## Si(110) surface with a single H on each top-layer Si atom versus an amorphous SiO2 surface with 4.1 OH per nm², initial uptake of Si3H8 with no inhibitor, precursor pressure at the surface 10 Pa
transition-state theory on optB88-vdW//r²SCAN+rVV10 (no better than guessing on published processes) results
remark: r2SCAN+rVV10 missed its lab check on sticking probabilities; first steps on ideal surfaces, not a film's selectivity; one patch of a glass that a learned potential made; the slab has a lower form; this approach missed its lab check on selectivity
uptake-rate ratio, H-terminated Si(110) over SiO2, as log10, at 400 °C: -9.2
uptake-rate ratio, H-terminated Si(110) over SiO2, as log10, at 500 °C: -7.9
uptake-rate ratio, H-terminated Si(110) over SiO2, as log10, at 600 °C: -6.9